rev-vdW-DF2 gives the reaction TiH(NH2)* → Ti(NH2)* + H* on N/Ti-terminated TiN(100) a Ti-H distance in the transition state (breaking bond) of 3.60 Å, a magnitude of the transition state's imaginary frequency (rigid slab) of 444 cm-1, a net Bader charge on the adsorbate in the transition state of -0.17 e and a zero-point correction to the forward barrier of -0.07 eV.